Calculated properties

Within LDA on r2SCAN+rVV10 geometries, a free-standing (10-10) film of 6 cation layers cut from wurtzite (P63mc) GaN (2×1 cell, bare, doped with 1 Sc for Ga per 33 Å² cell, dopants in the outermost cation layer) (remark: the same calculation in r2SCAN+rVV10 missed its lab check) is found to have a segregation energy relative to the film centre, negative if favourable of -0.325 eV per Sc.